Q: What does GAM give for In2Al2PSb3 (No. 160)?
A: The volume is 31.5 Å³ per atom.

Q: What does r2SCAN give for Ca4AsSeSCl (I-4m2) (-0.5% uniaxial strain along [100])?
A: The lowest optical phonon at the zone centre (negative if imaginary) is 94.22 cm⁻¹, the mean electronic relative permittivity is 5.260 and the long-wavelength refractive index (mean over directions) is 2.294.

Task: estimate the optB88-vdW result for Ru2Ir2Co (Immm).
Answer: density of states within about 0.2 eV of the Fermi level 1.094 states/eV per atom, spin polarisation near the Fermi level 1.42 % and largest spin moment on one atom 0.656 μB

Task: estimate the r2SCAN result for Zr2O (No. 164).
Answer: density 6.825 g/cm³, mean distance to the nearest neighbour 2.319 Å, lattice constant a 3.276 Å, lattice constant c 5.193 Å and mean distance from the Zr site to its 3 nearest neighbours 2.319 Å